DFT results

| crystal | space group | theory | remark | enthalpy of mixing ΔH_mix from the R3m end members GeSi7C2 and SnSi7C2 [meV per atom] |
|---|---|---|---|---|
| SnGeSi14C4 | Pm | rSCAN | doubtful: it includes the strain energy of another functional's geometry | -2.012 |